DFT results

Calculations on the reaction O(surface) + 2 HF(g) → 2 F(surface) + H2O(g) on initially bare α-quartz SiO2(0001), closed by siloxane bridges, after replacing 7.0 O per nm² by 2 F each (1.44 nm² cell) with HSE06//r²SCAN+rVV10 (remark: not checked against measurements; a rebuilt layer, which a real surface needn't reach) yield an integral reaction energy at this coverage, averaged from zero coverage of -1.23 eV and an average reaction energy from 4.9 per nm² to this coverage of -0.67 eV.